Computed values

Crystal & Symmetry & System & Method & Remark & Result \\
\hline
orthorhombic PbTiCSn & Pmm2 & - & r2SCAN+rVV10 & doubtful & mean carrier speed at the Fermi energy 4.510 10⁵ m/s \\
tetragonal Zn₂SiO₄ & I-42d & (001)-plane biaxial strain: -1% & PBEsol & - & E_strain 0.724 meV/atom; mean in-plane normal stress in the tension-positive convention -1.091 GPa \\